| compound | symmetry | method | formation energy referenced to the I-43d phases of Si3N4 and Ge3N4 [meV/atom] |
|---|---|---|---|
| Si5GeN8 | I-4 | LDA | 1.855 |